Simulation summary

crystal & space group & system & theory & remark & net moment [μB/atom] \\
\hline
RuVBa2O6 & P4/mmm & under +3.6% shear between [100] and [001] & LDA & doubtful & 0.09 \\
ZnFeO2 & P-6m2 & - & r2SCAN & not the ground state & 1.01 \\
Cu2Co & I4/mmm & -1% biaxial strain parallel to (110) & WC & - & 0.52 \\
NbCrCSi & R3m & (0001)-plane biaxial strain: +2%, cell clamped out of plane & PBEsol & - & 0.17 \\